formula & system & method & remark & result \\
\hline
freestanding (110)-oriented cubic Fm-3m ZrO2 thin film with a thickness of 8 cation layers & with 2 H2O taken up on each face per 36 Å² cell & r2SCAN+rVV10 & this method missed its lab check; the film left that phase as it relaxed, and what it became depends on the search; rough, as the bare film leaves this phase & adsorption energy per H2O relative to the bare film (negative if favorable) -1.856 eV \\
free-standing Hf0.5Zr0.5O2 slab (parent phase: polar orthorhombic Pca21, orientation: (011), cation layers: 8) & polar axis c, Hf and Zr in alternate planes, 1×2 cell, with 3 × (OH⁻ added on the positive face and H⁺ added on the negative face) per 75 Å² cell & one-shot HSE06 on r2SCAN+rVV10 orbitals and geometries & not checked against measurements; includes the effect of the field from its faces' net charge; it may have no barrier to the lower form; rough, as the bare film leaves this phase; only metastable & total-energy change per pair of compensating surface charges, relative to the bare film, with H2O consumed (negative if favored) -0.901 eV \\
freestanding (100)-oriented tetragonal HfO2 (P42/nmc) thin film with a thickness of 8 cation layers & indexed on a 3.6 × 3.6 × 5.2 Å cell, with 1 × (O added as a peroxide) on each face per 37 Å² cell & HSE06 on r2SCAN+rVV10 geometries & not checked against measurements; it may have no barrier to the lower form; rough, as the bare film leaves this phase; only metastable & energy to add oxygen from O2 to the adsorbate-free film as peroxide, per added atom (negative if downhill) 1.172 eV \\